Task: estimate the B3LYP-D4/C-PCM with no outer waters result for the [Ni(OH)3(H2O)3]⁻ anion in water (distorted octahedral, triplet).
Answer: length of the shortest Ni–OH bond 2.024 Å, longest Ni–OH bond length 2.034 Å, length of the shortest Ni–OH₂ bond 2.214 Å and longest Ni–water bond distance 2.279 Å